Calculated properties

Compound, Symmetry, Case, Functional, Remark, Result
orthorhombic TiNiSi, "Pnma, no. 62", -, DFT (r2SCAN), -, theoretical energy band gap 0.0 eV
ordered Mg0.5Cd0.5Te, "Pmmn, no. 59", 4/4 superlattice, DFT (r2SCAN), -, optical reflectance for 589 nm light 34.88 %; index of refraction n for 589 nm light 3.790; imaginary refractive index (589 nm) 0.579; index of refraction n for 193 nm light 1.550; imaginary refractive index (193 nm) 2.232
BaSrCuO3, Pmmm, 1 + 1 superlattice, OFR2, doubtful, max. atomic spin moment m_s 0.128 Bohr magnetons
Zr6SnPb, P-6m2, 1 + 1 superlattice, rev-vdW-DF2, doubtful: it includes the strain energy of another functional's geometry, ΔH_f -0.3 eV per atom
O8 Si2 Sn1 Zr1, "P2/c, no. 13", 2/2 superlattice, DFT (r2SCAN), -, hole effective mass m_h* harmonically averaged over directions 2.537 m₀; median optical excitation energy 10.34 eV
Hg2 Mg1 S1 Se4 Te1 Zn3, "Cm, no. 8", 2/2 superlattice, DFT (r2SCAN), -, hole effective mass m_h* harmonically averaged over directions 0.286 m₀
Fe1 Mn1 Si1 V1, "I-4m2, no. 119", 3/3 superlattice, SevenNet-0 (machine-learned potential), -, ΔH_f -0.4 eV per atom
HfTiBr6, P-31m, -, r2SCAN+D3(BJ), "doubtful: the k-mesh, or the interpolation on it, may be too coarse", spin polarisation in the vicinity of the Fermi level 68.09 %; max. atomic spin moment m_s 0.619 Bohr magnetons